Computed values

We ran rev-vdW-DF2 on Fe₈SbAs₂P (space group Imm2, orthorhombic) (remark: doubtful: it includes the strain energy of another functional's geometry) and found that its ΔH_mix relative to Fe₄SbAs (Imma) and Fe₄AsP (Imma) is 35.90 meV per atom.